Computed values

r2SCAN run on ZrCoPt2 (I4/mmm) finished: ΔE_f = -0.80 eV per atom